DFT results

compound & symmetry & functional & energy of formation [eV/atom] & experiment \\
\hline
RbTaO$_{2}$(OH)$_{2}$ & P31m & PBEsol & -2.07 & - \\
KZnHF$_{2}$ & P4/mmm & HSE06+D3 & -1.89 & - \\
(NO$_{2}$)AgF$_{6}$ & R$\bar{3}$ & r2SCAN+rVV10 & -0.77 & - \\
Li3SnSb3Te7 & R3 & r2SCAN & -0.47 & - \\
CuGa$_{3}$P$_{2}$S$_{2}$ & Pmn2$_{1}$ & r2SCAN & -0.57 & - \\
Na2HgTiO4 & Amm2 & r2SCAN+rVV10 & -1.99 & - \\
SbF$_{3}$ (antimony(III) fluoride) & Imm2 & HSE06+D3 & -2.34 & SbF3 (orthorhombic, Ama2): formation enthalpy -915.5 kJ/mol (298 K) \\
KSrTa$_{2}$O$_{6}$ & P4/mmm & r2SCAN & -3.08 & - \\
NaPb$_{2}$SbS$_{4}$ & Fmm2 & r2SCAN+rVV10 & -0.73 & - \\
TiNb2Ge2 & Pmc21 & r2SCAN & -0.61 & - \\
MoTiHg$_3$O$_2$F$_8$ & Pc & r2SCAN & -2.42 & - \\
TlBi & Pm-3m & r2SCAN+rVV10 & 0.10 & - \\